Calculated properties

Task: estimate the PBEsol result for the band of the Si-B stretch of BH2 bonded to Ge and Si (mixed with the skeletal bend at Ge bonded to B and two Si; motion of the slab's own bonds; one mode per cell) at the reacting site after the step BH3(g) → BH2* + H* (at the two atoms of one dimer (bare Si and bare Ge)) on Si(001)-(2×1) surface terminated with hydrogen except at the reaction site (2.4 nm² per periodic cell) (remark: the product may have lower forms).
Answer: mean length of the stretching bonds 2.069 Å

Task: estimate the B2GP-PLYP-D3(BJ)//ωB97X-D3(BJ) result for the gas-phase dissociation GaH2Et → GaHEt + H (remark: not checked against measurements).
Answer: bond dissociation energy at 0 K 3.34 eV

Task: estimate the RPBE//r2SCAN+rVV10 result for the reaction Mg(CO)2* + 2 Cl* → Mg vacancy + MgCl2(CO)2(g) at a top Mg atom (originally bonded to 5 Cl) on MgCl2(10-14) surface (1.56 nm² slab cell) (remark: not checked against measurements; a state may be metastable).
Answer: desorption energy of the etch product 0.83 eV

Q: What does r2SCAN give for an In atom (neighbours O at 2.10, 2.11 and 2.11 Å; nearest metal Zn at 2.74 Å; 2.06 Å from the defect) with the most spin in its sphere at an O vacancy holding one H (charge 0; as H on metal; the missing O was bonded to 2 In, 1 Ga and 1 Zn; nearest metals Zn at 1.6 Å, In at 2.1 Å, In at 2.7 Å, Ga at 3.2 Å and Zn at 3.5 Å) in InGaZnO4 (amorphous, low density, 5.53 g/cm³) (remark: a learned potential made the glass; this form is never the stable one in HSE06)?
A: The net s spin on the atom (in its PAW sphere) is 0.156 electrons, the net p spin on the atom (in its PAW sphere) is 0.100 electrons and the net d spin on the atom (in its PAW sphere) is -0.007 electrons.

Task: estimate the r2SCAN result for an O atom (neighbours In at 2.01 Å (which has 5 O), In at 2.08 Å (5 O), In at 2.09 Å (6 O)) in amorphous indium-zinc oxide (5:1 In:Zn) (defect-free, melt-quenched sample 1) (remark: not checked against measurements; a learned potential made the glass).
Answer: initial-state O 1s binding-energy shift (relative to its element's mean in the defect-free film) 0.16 eV

Task: estimate the B2GP-PLYP-D3(BJ)//ωB97X-D3(BJ) result for the gas-phase dissociative electron attachment e⁻ + Ti(MeCp)I3 → TiI3 + MeCp⁻ (remark: not checked against measurements).
Answer: thermochemical threshold energy at 0 K 2.30 eV

Q: What does optB88-vdW//r2SCAN+rVV10 give for the reaction [C4H9O3P]H* + RuCp2 → [C4H9O3P]Ru(C5H5)* + CpH (RuCp2 = bis(cyclopentadienyl)ruthenium) at a full inhibitor layer of butylphosphonic acid (bound by BuPO3H2 → PC4H10O3* + ½ H2; 5.6 per nm²), less one molecule per cell, on bare (100) face of TiN (in-plane cell area 1.78 nm²) (remark: not checked against measurements)?
A: The transition-state energy (relative to the separated reactants) is 2.02 eV, the activation barrier (from the adsorbed state) is 2.86 eV, the reaction energy (from the separated reactants to the adsorbed products) is 1.94 eV and the reaction energy (from the separated reactants to the separated products) is 2.06 eV.

Task: estimate the rev-vdW-DF2//r2SCAN+rVV10 result for MeSH adsorbed on fluorinated α-Al2O3(0001), with 15.3 bridging F per nm² (coverage 0.73 per nm², intact) (remark: not checked against measurements).
Answer: adsorption energy (negative if bound) -0.20 eV

Q: What does PBEsol on HSE06 geometries give for an Al–C defect pair (Al_Si–C_Si) in α-quartz SiO2 (No. 154) (charge 0, spin 1/2, about C1 symmetry, nucleus: C with 3 O at 1.24 to 1.30 Å, part of the defect, 2.52 Å from the atom with the most spin)?
A: The isotropic ¹³C hyperfine coupling a is -0.18 MHz, the axial ¹³C hyperfine coupling b (A∥ = a + 2b) is 0.87 MHz and the net spin on the atom (in its Voronoi cell) is -0.001 electrons.

Q: What does ωB97M-V without VV10//ωB97X-D3(BJ) give for gaseous La(iPr-fmd)2 (name: bis(N,N'-diisopropylformamidinato)lanthanum)?
A: The dipole moment is 2.36 D.

Task: estimate the transition-state theory on PBEsol with r2SCAN+rVV10's prefactor result for isolated Mo(ads) on biaxially strained Cu(100) (ε = −1.5%, compressive) (remark: not checked against measurements).
Answer: rate per path of hopping in the easiest direction (25 °C) 1900 s⁻¹, rate per path of hopping in the easiest direction (100 °C) 130000 s⁻¹, rate per path of hopping in the easiest direction (250 °C) 1.6e+07 s⁻¹ and rate per path of hopping in the easiest direction (400 °C) 2.3e+08 s⁻¹

Q: What does r2SCAN + SOC give for AuCu3-type In3Sc (No. 221) (r2SCAN lattice parameters and atomic positions)?
A: The mean Fermi velocity is 8.63 ×10⁵ m/s.

Q: What does LAK on r2SCAN geometries give for Ti-substituted InGaZnO4 (R3m, 25% of the Ga sublattice, 3.1×10²¹ cm⁻³) (ordered uncharged dopants in a crystal with separate gallium and zinc layers, r2SCAN-optimized lattice of the undoped material, spin-orbit effects ignored) (remark: not checked against measurements; one dopant per cell can't show mixed charge states; dopant states pin the Fermi level, so the carrier count is an estimate)?
A: The number of free electrons per dopant is 0.61.

Task: estimate the transition-state theory on rev-vdW-DF2//r2SCAN+rVV10 result for the reaction [C6H5N]H* + Hf(NEtMe)4 → [C6H5N]Hf(NEtMe)3* + HNEtMe (Hf(NEtMe)4 = tetrakis(ethylmethylamido)hafnium) at a full inhibitor layer of aniline (bound by aniline + OH* → C6H6N* + H2O; 4.2 per nm²), less one molecule per cell, on amorphous HfO2 with 6.7 OH per nm² (1.19 nm² cell, gas at 10 Pa) (remark: not checked against measurements; crowded by its periodic images; one patch of a glass that a learned potential made; with estimated vibrations).
Answer: log10 of the net rate per site in s⁻¹, ignoring competing reactions (150 °C) -8.3, log10 of the net rate per site in s⁻¹, ignoring competing reactions (250 °C) -7.5 and log10 of the net rate per site in s⁻¹, ignoring competing reactions (350 °C) -6.9

Q: What does LAK ΔSCF on r2SCAN geometries give for a Ga atom (with a share of the trapped electrons; neighbours O at 1.88, 1.98 and 2.01 Å; nearest metal In at 2.75 Å; 2.5 Å from the defect) at interstitial H (charge -1; as a hydroxyl; nearest metals Ga at 2.5 Å, Ga at 2.7 Å, In at 2.8 Å, In at 3.0 Å and Ga at 3.2 Å) in amorphous In-Ga-Zn-O (In:Ga:Zn = 2:3:1) (remark: not checked against measurements; a learned potential made the glass; it may ionize in a larger cell; metals trap two of the electrons, and in HSE06 such forms are almost never as stable as charge +1; without the cell's charged background, about 0.2 eV higher per unit of positive charge)?
A: The core-level Ga 2p binding-energy shift (relative to its element's mean in the defect-free film) is -0.72 eV.

Task: estimate the RPBE on r2SCAN geometries result for Si at an Ta site in a-Ta4N5 (averaged over the different sites) (remark: not checked against measurements; a learned potential made the glass; sites were chosen for an easy hop of the host's atom).
Answer: barrier to hop into a neighbouring Ta vacancy 0.58 eV